When the lanthanum niobium selenide LaNbSe4 [I41/a] is calculated with r2SCAN meta-GGA, the volume is 29 Å³/atom. We ran SevenNet-l3i5 (machine-learned potential) on RbKCaPbO4 [P2/m] and found that its volume is 17 Å³/atom. When the yttrium oxide Y4O [Pm-3m] is calculated with DFT-LDA, the volume is 22 Å³/atom. We ran optB88-vdW on Cu4Si [I4/m] (+0.75% uniaxial strain along [001]) and found that its volume is 12 Å³/atom. When the tantalum carbide Ta4C [I41/amd] is calculated with SOGGA, the volume is 15 Å³/atom. When In2Al2N3P [Cm] is calculated with GGA-PBEsol, the volume is 15 Å³/atom. We ran HSE06 hybrid DFT on Ca4Cu3AuGa2 [Cm] (-1% biaxial strain in the (001) plane) and found that its volume is 22 Å³/atom. We ran r²SCAN+rVV10 on In3Al2P4Sb [R3m] (ε_biax = +3% in the (0001) plane) and found that its volume is 26 Å³/atom. When intermetallic YNi2Al [P63/mmc] is calculated with rev-vdW-DF2, the volume is 16 Å³/atom. When the calcium zirconium titanium nitride Ca2ZrTiN4 [P4mm] is calculated with GGA-PBEsol, the volume is 14 Å³/atom. When Cu2GeSSe2 [Cmc21] is calculated with LC-ωPBE, the volume is 20 Å³/atom. We ran r²SCAN+SOC on SrCuIn3 [I4mm] and found that its volume is 25 Å³/atom.